Computed values

Within r2SCAN+rVV10, polar o-ZrO$_2$ with 6.25% of the cations replaced by Lu and 1.56% of the O sites left vacant as compensation ((001) layer strained biaxially by 0%, random alloy modelled by a single Zr$_{30}$Lu$_2$O$_{63}$ SQS, no domain walls, long axis as 1 and polarization direction as 3, fluorite taken as the nonpolar reference) is found to have a clamped-ion piezoelectric constant e33 of 0.61 C/m², an internal-strain part of the piezoelectric constant e33 of -2.05 C/m² and a clamped-ion elastic constant C33 of 418 GPa.

Within r2SCAN+rVV10, polar o-ZrO$_2$ with 6.25% of the cations replaced by Ga and 1.56% of the O sites left vacant as compensation (mechanically free, single Zr$_{30}$Ga$_2$O$_{63}$ SQS, monodomain, long axis as 1, polarization as 3, sign of P taken from the fluorite reference) is found to have a clamped-ion piezoelectric constant e33 of 0.58 C/m², an internal-strain part of the piezoelectric constant e33 of -1.91 C/m² and a clamped-ion elastic constant C33 of 431 GPa.

Within r2SCAN+rVV10, HfO$_2$ (polar orthorhombic, No. 29) doped with Gd and Ta on 12.5% and 12.5% of the cation sites respectively (mechanically free, single Hf$_{24}$Gd$_4$Ta$_4$O$_{64}$ SQS, monodomain, long axis as 1, polarization as 3, sign of P taken from the fluorite reference) is found to have a clamped-ion piezoelectric constant e33 of 0.62 C/m², an internal-strain part of the piezoelectric constant e33 of -2.34 C/m² and a clamped-ion elastic constant C33 of 442 GPa.

Within r2SCAN+rVV10, wurtzite GaN doped with 4.17% Y on the cation sites (no applied stress, one SQS realization with cell contents Ga$_{46}$Y$_2$N$_{48}$, uniformly poled (one domain)) is found to have a clamped-ion piezoelectric constant e33 of -0.87 C/m², an internal-strain part of the piezoelectric constant e33 of 1.79 C/m² and a clamped-ion elastic constant C33 of 444 GPa.

wurtzite ZnO doped with 4.17% Mg on the cation sites (no applied stress, one SQS realization with cell contents Zn$_{46}$Mg$_2$O$_{48}$, uniformly poled (one domain)) was studied in r2SCAN+rVV10, where its clamped-ion piezoelectric constant e33 equals -0.66 C/m², its internal-strain part of the piezoelectric constant e33 equals 2.00 C/m² and its clamped-ion elastic constant C33 equals 311 GPa.

Within r2SCAN+rVV10, Gd,Sc-codoped polar orthorhombic (Pca2_1) Hf$_{0.5}$Zr$_{0.5}$O$_2$ with Gd on 6.25% and Sc on 6.25% of the cation sites and compensating vacancies on 3.12% of the O sites (mechanically free, single Hf$_{14}$Zr$_{14}$Gd$_2$Sc$_2$O$_{62}$ SQS, monodomain, long axis as 1, polarization as 3, sign of P taken from the fluorite reference) (remark: the polar phase is strongly distorted; functionals disagree widely) is found to have a clamped-ion piezoelectric constant e33 of 0.44 C/m² and an internal-strain part of the piezoelectric constant e33 of -0.41 C/m².

wurtzite AlN with As on 4.17% of the anion sites (stress-free, Al48N46As2 cell, single domain) was studied in r2SCAN+rVV10, where its clamped-ion piezoelectric constant e33 equals -0.44 C/m², its internal-strain part of the piezoelectric constant e33 equals 1.87 C/m² and its clamped-ion elastic constant C33 equals 457 GPa.

polar orthorhombic (Pca21) HfO2 with Al on 6.25% of the cation sites and compensating vacancies on 1.56% of the O sites ((001) film at +1% biaxial strain, one quasi-random Hf30Al2O63 cell, single domain, axis 1 the long one and 3 along the polarization as counted from fluorite) was studied in r2SCAN+rVV10, where its clamped-ion piezoelectric constant e33 equals 0.52 C/m², its internal-strain part of the piezoelectric constant e33 equals -2.01 C/m² and its clamped-ion elastic constant C33 equals 449 GPa.

wurtzite Al0.67Sc0.33N with Y on 12.5% of the cation sites (stress-free, one quasi-random Al26Sc16Y6N48 cell, single domain) was studied in r2SCAN+rVV10, where its clamped-ion piezoelectric constant e33 equals -0.48 C/m², its internal-strain part of the piezoelectric constant e33 equals 3.30 C/m² and its clamped-ion elastic constant C33 equals 337 GPa.

wurtzite GaN alloyed with Li and Nb at 12.5% and 12.5% of the cation sites, respectively (no applied stress, one SQS realization with cell contents Ga$_{36}$Li$_6$Nb$_6$N$_{48}$, uniformly poled (one domain)) was studied in r2SCAN+rVV10 (remark: the gap is narrow, which makes responses unsure; functionals disagree widely), where its clamped-ion piezoelectric constant e33 equals -0.70 C/m² and its internal-strain part of the piezoelectric constant e33 equals 0.60 C/m².

Within r2SCAN+rVV10, polar orthorhombic (Pca21) Hf0.5Zr0.5O2 with Al on 6.25% of the cation sites, compensating vacancies on 1.56% of the O sites and uncompensated vacancies on 1.56% of the O sites (stress-free, one quasi-random Hf15Zr15Al2O62 cell, single domain, axis 1 the long one and 3 along the polarization as counted from fluorite) is found to have a clamped-ion piezoelectric constant e33 of 0.57 C/m², an internal-strain part of the piezoelectric constant e33 of -2.14 C/m² and a clamped-ion elastic constant C33 of 439 GPa.

wurtzite GaN with Mg on 8.33% of the cation sites and Ti on 8.33% of the cation sites ((0001) film at +2% biaxial strain, one quasi-random Ga40Mg4Ti4N48 cell, single domain) was studied in r2SCAN+rVV10, where its clamped-ion piezoelectric constant e33 equals -0.80 C/m², its internal-strain part of the piezoelectric constant e33 equals 2.15 C/m² and its clamped-ion elastic constant C33 equals 400 GPa.